Simulation summary

TaNb2N3 [P-62m], neutral Nb-on-Ta antisite, 36-atom cell / DFT (PBEsol) / average outward movement of the atoms coordinating the defect site: 0.009 Å / maximum host-atom displacement: 0.009 Å
Cd2SeTe [P3m1], neutral Se vacancy (site 1 of 3), 36-atom cell / DFT (PBE) / average outward movement of the atoms coordinating the defect site: 0.042 Å / maximum host-atom displacement: 0.967 Å
rhombohedral InScNP [R3m], neutral In vacancy, supercell of 28 atoms / DFT (PBEsol) / average outward movement of the atoms coordinating the defect site: -0.405 Å / maximum host-atom displacement: 1.769 Å
monoclinic ordered Hf0.5Zr0.5O2 [Pc], neutral Hf-on-Zr antisite, supercell of 24 atoms / DFT (r2SCAN) / average outward movement of the atoms coordinating the defect site: -0.017 Å / maximum host-atom displacement: 0.025 Å
cubic PtCu3 [Pm-3m], neutral Pt vacancy, supercell of 32 atoms / DFT (PBEsol) / average outward movement of the atoms coordinating the defect site: -0.045 Å / maximum host-atom displacement: 0.045 Å
monoclinic ordered W0.25Mo0.75Se0.5Te1.5 [Pm], neutral W-on-Mo antisite (site 2 of 3), supercell of 24 atoms / r2SCAN+rVV10 / average outward movement of the atoms coordinating the defect site: -0.001 Å / maximum host-atom displacement: 0.008 Å
2H-GaCuO2 [P63/mmc], neutral O vacancy, 32-atom cell / DFT (PBE) / average outward movement of the atoms coordinating the defect site: -0.128 Å / maximum host-atom displacement: 0.386 Å
rhombohedral B6P [R-3m], neutral P vacancy, supercell of 28 atoms / DFT (r2SCAN) / average outward movement of the atoms coordinating the defect site: 0.033 Å / maximum host-atom displacement: 0.077 Å
rhombohedral ordered Cd0.5Zn0.5O [R3m], neutral O vacancy (next to 3 Cd and 1 Zn), supercell of 28 atoms / DFT (PBEsol) / average outward movement of the atoms coordinating the defect site: -0.196 Å / maximum host-atom displacement: 0.333 Å
monoclinic InGa4AlN6 [Cm], neutral In-on-Ga antisite (site 4 of 4), supercell of 36 atoms / DFT (PBEsol) / average outward movement of the atoms coordinating the defect site: 0.152 Å / maximum host-atom displacement: 0.162 Å
orthorhombic TaCuAl [Amm2], neutral Al vacancy (next to 2 Al, 4 Cu and 6 Ta), supercell of 36 atoms / DFT (r2SCAN) / average outward movement of the atoms coordinating the defect site: -0.040 Å / maximum host-atom displacement: 0.151 Å
trigonal PbBi4Te7 [P-3m1], neutral Te-on-Bi antisite (site 2 of 2), supercell of 36 atoms / r2SCAN+D3(BJ) / average outward movement of the atoms coordinating the defect site: -0.047 Å / maximum host-atom displacement: 0.067 Å
trigonal TaSi3C4 [P3m1], neutral C vacancy (site 2 of 4), supercell of 32 atoms / DFT (PBE) / average outward movement of the atoms coordinating the defect site: -0.089 Å / maximum host-atom displacement: 0.332 Å
Sr2ZrRuO6 [I4/m], neutral O vacancy (6-fold site), 30-atom cell / DFT (r2SCAN) / average outward movement of the atoms coordinating the defect site: -0.065 Å / maximum host-atom displacement: 0.205 Å
ilmenite-type CdSnO3, neutral O vacancy, supercell of 30 atoms / DFT (PBE) / average outward movement of the atoms coordinating the defect site: -0.103 Å / maximum host-atom displacement: 0.265 Å
tetragonal BiInH6 [P4/mmm], neutral H vacancy (next to 2 In), supercell of 32 atoms / DFT (PBEsol) / average outward movement of the atoms coordinating the defect site: 0.236 Å / maximum host-atom displacement: 0.236 Å